DFT results

Within r2SCAN meta-GGA, LiCa3Al6O12 (space group Cmm2) is found to have a D_calc of 2.19 g/cm^3, an E_compound − E_competing phases of 88 meV/atom and a cohesive energy per atom of 6.00 eV/atom. Within r2SCAN meta-GGA, LiTiNbO5 (space group Cmc2_1) is found to have a heat of formation of -2.98 eV/atom. Cu2MgSnSe4 (space group I-4) was studied in r2SCAN meta-GGA, where its heat of formation equals -0.61 eV/atom. Within Boltzmann equation in PET-MAD, on a structure that the potential relaxed and DFT didn't, CaMgMo3O8 (space group P63mc) (temperature: 300) is found to have a relative coherence contribution to the lattice thermal conductivity at 300 K (BTE, machine-learned potential) of 4.00 %, a MLIP-BTE ratio of four-phonon to total scattering for heat-conducting modes at T = 300 K of 3.0 %, a thermal-conductivity-weighted median phonon mean free path at 300 K from the BTE with a machine-learning interatomic potential of 48.4 nm, a κ_ph(300 K) along a from Boltzmann transport with a machine-learned force field of 10.04 W/(m·K), a lattice thermal conductivity κ_b at 300 K from BTE calculations with an ML potential of 10.04 W/(m·K) and a κ_L along c at 300 K (MLIP-BTE) of 3.20 W/(m·K). In experiments on Ca2Nb2O7 (phase not stated), the band gap is 4.3 eV (powder). Within r2SCANh, Ca2Nb2O7 (space group Cc) is found to have a theoretical energy gap of 2.91 eV. Ga2Ge2O7 (space group C2/m) was studied in HSE06 hybrid DFT, where its theoretical minimum direct energy gap equals 4.61 eV, its D_calc equals 5.32 g/cm^3 and its E_compound − E_competing phases equals 69 meV/atom. NH4AlGeO4 (space group Pna21) was studied in G0W0 from r2SCAN (with r2SCAN's spin-orbit coupling added), where its theoretical lowest direct energy gap at the G0W0 level including spin–orbit interaction equals 7.40 eV. Y4Si3H4Br4F10 (space group P-1) was studied in r2SCAN with independent particles and HSE06's gap, where absorption reaches 1 per μm (remark: by direct transitions alone, 0.12 eV above the indirect gap), where its optical absorption edge taken at α = 1 μm⁻¹ equals 4.69 eV. Within r2SCAN+U, Sr3WO6 (space group I4_1/a) is found to have a compression modulus of 106 GPa. As measured, Sb (R-3m) has a shear modulus of 20.7 GPa (A7) and a Young's modulus of 77.9 GPa (as-cast). rhombohedral Sb was studied in r2SCAN+rVV10, where its shear modulus μ equals 29 GPa and its tensile modulus equals 70 GPa. Within r2SCAN+rVV10, MoSeS (space group P-3m1) is found to have a shear modulus μ of 37 GPa and a tensile modulus of 91 GPa. Within r2SCAN meta-GGA, a (101)-oriented Ta2MoO6 surface (space group P4_2/mnm) is found to have a γ_surf of 1.55 J m-2. PbFCl-type YOCl was studied in r2SCAN meta-GGA, where its shear modulus μ equals 37 GPa and its tensile modulus equals 96 GPa. Within r2SCAN meta-GGA, Ca2Al3Zr14N19 (space group P3m1) is found to have a heat of formation of -1.84 eV/atom. Within G0W0 with spin-orbit coupling, Th3Sb4 (space group I-43d) is found to have a theoretical energy gap of 0.00 eV. Within r2SCAN, with independent particles, Ba2Ta5Nb10O32 (space group P-1) (gap: HSE06, wavelength: 248, period: 100, width: 30, height: 150) is found to have a Re(ñ) of the film at 248 nm of 3.01 and a thin-film extinction coefficient (k) at λ = 248 nm of 1.37.